{"formula": "ZrSnS4(1 0 0)", "sg": "P21, #4", "case": "18.7 Å thick", "xc": "HSE06 hybrid DFT", "calculated smallest direct gap [eV]": 1.437}
{"formula": "Zr3Au2Al", "sg": "I41/amd", "case": "neutral Zr-on-Al antisite, 48-atom cell, from the pure elements", "xc": "PET-OMAD-S (machine-learned potential)", "defect formation energy [eV]": 1.31}
{"formula": "SrIn2P2", "sg": "R-3m, #166", "case": "Sn replacing P, 1 out of 14", "xc": "HSE06 hybrid DFT", "calculated widest gap near the Fermi level [eV]": 0.334, "calculated gap between filled and empty levels [eV]": 0.000}
{"formula": "CdHg3ZnTe5", "sg": "R3m, #160", "case": "Sb replacing Te (site 4 of 5), 1 out of 20", "xc": "HSE06 hybrid DFT", "substitution energy [eV]": 1.80}
{"formula": "TaPd6Zn", "sg": "P4/mmm", "case": "neutral Pd-on-Ta antisite, 32-atom cell", "xc": "OFR2", "density of states within about 0.4 eV of the Fermi level [states/eV per atom]": 0.740}
{"formula": "In4AlN5", "sg": "I-4m2, #119", "xc": "r2SCAN meta-GGA", "volume [Å³ per atom]": 14.4}
{"formula": "NaH3O2", "sg": "Pbca, #61", "case": "neutral O vacancy defect (3-fold site), 48-atom host supercell", "xc": "LC-ωPBE", "calculated widest gap near the Fermi level [eV]": 11.50, "calculated gap between filled and empty levels [eV]": 11.50}
{"formula": "NiHfAs2", "case": "(001)-oriented slab, thickness: approx. 13 Å, indexing: ordered cell", "xc": "r2SCAN meta-GGA", "work function [eV]": 4.74}
{"formula": "Ir5Ge7", "sg": "I4mm, #107", "xc": "rev-vdW-DF2", "density of states within about 0.4 eV of the Fermi level [states/eV per atom]": 0.390}
{"formula": "La6CuSe5", "sg": "C2/m", "case": "neutral La vacancy (site 2 of 2), 36-atom cell, from the pure elements", "xc": "SG4", "remark": "doubtful: it includes the strain energy of another functional's geometry", "defect formation energy [eV]": 3.00}
{"formula": "Mg5Zn3O8", "sg": "P2/m, #10", "case": "Li replacing Mg (site 2 of 3), 1 out of 10", "xc": "GGA-PBEsol", "substitution energy [eV]": 3.15}
{"formula": "RuPt3(1 1 0)", "sg": "P4/mmm, #123", "case": "3.9 Å thick", "xc": "PBEsol+DMFT", "largest lasting moment of a d shell in the paramagnet [μB]": 0.322, "largest instantaneous moment of a d shell [μB]": 1.677, "mass enhancement of the quasiparticles": 1.144}
{"formula": "In3Au3PdSn2", "sg": "P3m1, #156", "case": "Cd replacing Sn (10-fold site), 1 out of 8", "xc": "GGA-PBEsol", "remark": "doubtful", "substitution energy [eV]": 0.00}
{"formula": "Pd2AsTe", "case": "(11-20)-oriented slab, thickness ≈ 8 Å", "xc": "HSE12s", "work function [eV]": 4.99}
{"formula": "CoTeI", "sg": "C2/m, #12", "case": "2D sheet, 2-layer-thick film", "xc": "LDA+U", "cleavage energy [J/m²]": 0.15}
{"formula": "K2PbSeTe", "sg": "P-1, #2", "case": "Ge replacing Pb, 1 out of 6", "xc": "BEEF-vdW", "remark": "doubtful: it includes the strain energy of another functional's geometry", "substitution energy [eV]": 0.34}